At the DFT (r2SCAN) level, Mn on Al sites at the (211) twin boundary in θ-CuAl2 (solute on the Al site 1.5 Å away from the interface plane, boundary area of 0.74 nm² per solute atom) (remark: not checked against measurements) shows a solute binding energy relative to a substitutional site in bulk CuAl2, negative if bound of -0.26 eV.